{"formula": "wurtzite GaN", "case": "F_{i}-Cd_{Ga}, charge -1, C1 but nearly Cs symmetry, local vibrational mode: the 7th highest of 8, in a phonon gap", "xc": "r2SCAN", "remark": "its lab check passed, but had no case like this", "harmonic ¹⁴N → ¹⁵N isotope shift for an N atom 2.27 Å from the defect F atom [cm⁻¹]": -5.4}
{"formula": "monoclinic ZrO2", "sg": "No. 14", "case": "Si_{Zr}-Nb_{Zr}, charge 0, C1 symmetry, local vibrational mode: the 2nd highest of 2, mainly a stretch of O-Si", "xc": "r2SCAN", "remark": "its lab check passed, but had no case like this", "change in harmonic wavenumber when the defect's silicon-28 atom is replaced by silicon-30 [cm⁻¹]": -7.4, "harmonic isotopic shift on replacing ¹⁶O with ¹⁸O at a site 1.65 Å from the defect's Si [cm⁻¹]": -30.0}